crystal	functional	remark	result
substitutional defect Br_Se in an unsupported 1T-PtSe2 sheet one monolayer thick	r2SCAN+rVV10	not checked against measurements	formation energy in the 0 charge state from solid Br and solid Se 0.78 eV
intralayer interstitial C in free-standing monolayer MoS2 (2H phase)	rev-vdW-DF2	the same atoms are lower as another defect; not checked against measurements	formation energy when neutral (from graphite) 4.70 eV
Ge-for-Mo substitution in a freestanding 2H-phase MoSe2 monolayer	rev-vdW-DF2	a lower bound, as the guest's own compounds aren't counted; not checked against measurements	energy of formation when neutral, molybdenum-rich, taking germanium from its diamond-structure crystal 4.28 eV; energy of formation when neutral, selenium-rich, taking germanium from its diamond-structure crystal 2.44 eV
boron atom replacing selenium in a free-standing InSe monolayer	HSE06	not checked against measurements	formation energy when neutral (from α-B and solid Se) 4.73 eV
Pd-for-S substitution in a freestanding 2H-phase WS2 monolayer	HSE06	a hybrid suits the metal reservoir poorly; not checked against measurements	formation energy when neutral (from fcc Pd and α-S) 2.47 eV
cross-layer V_S–V_S divacancy in free-standing monolayer 1T-PtS2	rev-vdW-DF2	not checked against measurements	E_f (q = 0) vs. α-S 4.05 eV; ΔE_f, neutral charge state, Pt-rich conditions 3.06 eV; ΔE_f, neutral charge state, S-rich conditions 4.05 eV
vanadium on Se's site in free-standing monolayer 2H-WSe2	HSE06	a hybrid suits the metal reservoir poorly; a lower bound, as the guest's own compounds aren't counted; not checked against measurements	E^f(q = 0) at the W-rich limit, V chemical potential set by bulk bcc V 2.31 eV; E^f(q = 0) at the Se-rich limit, V chemical potential set by bulk bcc V 3.28 eV
Te_Se in a penta-PdSe2 single layer without substrate	r2SCAN+rVV10	not checked against measurements	formation energy in the 0 charge state from solid Te and solid Se 0.12 eV